adsorbed MoCl5 on clean CoSi2(111) with a Si–Co–Si triple layer as the outermost layer (coverage 0.91 per nm², intact) was studied in r2SCAN+rVV10 (remark: at best metastable, as a reacted form is lower in r2SCAN+rVV10), where its shortest bond from adsorbate Mo to surface Co equals 2.83 Å, its shortest bond from adsorbate Mo to surface Si equals 2.62 Å, its shortest bond from adsorbate Cl to surface Si equals 2.23 Å, its shortest bond from adsorbate Cl to surface Co equals 2.43 Å and its largest change in Mo-Cl bond length on adsorption equals 0.300 Å.